## Ag<sub>2</sub>Cl<sub>6</sub>Te [P-31m, no. 162]
DD-RSH-CAM with spin-orbit coupling results
calculated excess of the least direct gap over the band gap by DD-RSH-CAM: 0.18 eV

## InNbNi<sub>2</sub> [Fm-3m, no. 225]
r²SCAN results
volume: 14.5 Å³ per atom